DFT results

DFT-r2SCAN run on amorphous Ga-Zn oxide (Ga:Zn = 1:1), 11 O atoms (those within 4 Å of the defect) at interstitial H (charge -1; as H on metal; nearest metals Ga at 1.6 Å, Zn at 2.1 Å, Ga at 2.9 Å, Zn at 3.0 Å and Zn at 3.3 Å) (remark: not checked against measurements; a learned potential made the glass; usually not the lowest form at this charge; without the cell's charged background, about 0.2 eV higher per unit of positive charge) finished: initial-state contribution to the mean oxygen 1s binding-energy shift from the same atoms in the absence of the defect = -0.17 eV
DFT-r2SCAN run on non-crystalline In-Zn oxide of metal composition In:Zn = 5:1, 12 O atoms (those within 4 Å of the defect) at interstitial H (charge -1; as H on metal; nearest metals In at 1.8 Å, Zn at 1.9 Å, In at 2.8 Å, Zn at 2.9 Å and In at 2.9 Å) (remark: not checked against measurements; a learned potential made the glass; usually not the lowest form at this charge; without the cell's charged background, about 0.2 eV higher per unit of positive charge) finished: initial-state contribution to the mean oxygen 1s binding-energy shift from the same atoms in the absence of the defect = -0.15 eV
DFT-r2SCAN run on amorphous Ga-Zn oxide (Ga:Zn = 1:2), 11 O atoms (those within 4 Å of the defect) at interstitial H (charge -1; as H on metal; nearest metals Zn at 1.6 Å, Zn at 1.7 Å, Ga at 2.7 Å, Zn at 3.0 Å and Ga at 3.5 Å) (remark: not checked against measurements; a learned potential made the glass; usually not the lowest form at this charge; includes a lasting rearrangement of the glass; without the cell's charged background, about 0.2 eV higher per unit of positive charge) finished: initial-state contribution to the mean oxygen 1s binding-energy shift from the same atoms in the absence of the defect = -0.13 eV
DFT-r2SCAN run on amorphous In-Ga-Zn oxide (In:Ga:Zn = 1:3:6), 11 non-hydroxyl O atoms (those within 4 Å of the defect) at interstitial H (charge +1; as a hydroxyl; nearest metals Ga at 2.2 Å, Zn at 2.3 Å, Zn at 2.3 Å, Zn at 2.7 Å and Zn at 2.8 Å) (remark: not checked against measurements; a learned potential made the glass; includes a lasting rearrangement of the glass; without the cell's charged background, about 0.2 eV higher per unit of positive charge) finished: initial-state contribution to the mean oxygen 1s binding-energy shift from the same atoms in the absence of the defect = 0.16 eV
DFT-r2SCAN run on non-crystalline Ga-Zn oxide of metal composition Ga:Zn = 2:1, 13 O atoms (those within 4 Å of the defect) at an O vacancy (charge 0; the missing O was bonded to 3 Ga; nearest metals Ga at 1.5 Å, Ga at 1.9 Å, Ga at 2.2 Å, Ga at 3.1 Å and Zn at 3.4 Å) (remark: not checked against measurements; a learned potential made the glass; includes a lasting rearrangement of the glass) finished: initial-state contribution to the mean oxygen 1s binding-energy shift from the same atoms in the absence of the defect = -0.18 eV
DFT-r2SCAN run on amorphous oxide with a metal composition of In:Ga:Zn = 4:1:1, 19 O atoms (those within 4 Å of the defect) at an O vacancy with one H 3.7 Å away (charge -1; as H on metal; the missing O was bonded to 4 In; the metals nearest to the vacant site are Ga at 1.7 Å, In at 1.7 Å, In at 1.8 Å, In at 3.2 Å and Zn at 3.6 Å) (remark: not checked against measurements; a learned potential made the glass; it may ionize in a larger cell; metals trap two of the electrons, and in HSE06 such forms are almost never as stable as charge +1; without the cell's charged background, about 0.2 eV higher per unit of positive charge) finished: initial-state contribution to the mean oxygen 1s binding-energy shift from the same atoms in the absence of the defect = -0.04 eV
DFT-r2SCAN run on non-crystalline Ga2O3, 17 O atoms (those within 4 Å of the defect) at an O vacancy holding one H (charge +1; as H on metal; the missing O was bonded to 3 Ga; nearest metals Ga at 1.8 Å, Ga at 2.1 Å, Ga at 2.4 Å, Ga at 3.2 Å and Ga at 3.5 Å) (remark: not checked against measurements; a learned potential made the glass; without the cell's charged background, about 0.2 eV higher per unit of positive charge) finished: initial-state contribution to the mean oxygen 1s binding-energy shift from the same atoms in the absence of the defect = 0.12 eV
DFT-r2SCAN run on amorphous In-Zn oxide (In:Zn = 1:5), 11 O atoms (those within 4 Å of the defect) at an O vacancy (charge +2; the missing O was bonded to 4 Zn; nearest metals Zn at 1.9 Å, Zn at 1.9 Å, Zn at 2.1 Å, Zn at 2.3 Å and Zn at 3.4 Å) (remark: not checked against measurements; a learned potential made the glass; includes a lasting rearrangement of the glass; without the cell's charged background, about 0.2 eV higher per unit of positive charge) finished: initial-state contribution to the mean oxygen 1s binding-energy shift from the same atoms in the absence of the defect = 0.21 eV